a free-standing (100) slab of tetragonal (P42/nmc) Hf0.5Zr0.5O2 with 8 cation layers (indices in the a, b, c = 3.6, 3.6, 5.2 Å setting, Hf/Zr alternating plane by plane, after adsorption of 3 HCl per side per 37 Å² cell) was studied in r2SCAN+rVV10 (remark: not checked against measurements), where its avg. bond length of surface Cl (bound to 1 cation) equals 2.47 Å, its average atoms-in-molecules (AIM) charge per surface Cl atom bonded to 1 cation equals -0.66 e, its average metal–chlorine bond distance for surface Cl bonded to 3 cations equals 2.79 Å, its average Bader charge on surface Cl atoms bonded to 3 cations equals -0.71 e, its average metal–oxygen bond distance for surface O bonded to 3 cations equals 2.09 Å and its average Bader charge on surface O atoms bonded to 3 cations equals -1.30 e.